{"compound": "Nb2V3Zn", "space_group": "Amm2", "method": "hybrid DFT (HSE06)", "mean density of states in a window of roughly ±0.4 eV centred on EF [states/eV per atom]": 0.672, "max. Γ phonon freq. (computed cell) [cm^-1]": 330.6, "energy of mixing ΔE_mix (reference states: V5Zn and Nb5Zn, both in space group Cmmm) [meV per atom]": 25.96}
{"compound": "OsCuAl", "space_group": "P4/nmm", "method": "optB86b-vdW+SOC", "mean density of states in a window of roughly ±0.2 eV centred on EF [states/eV per atom]": 0.546}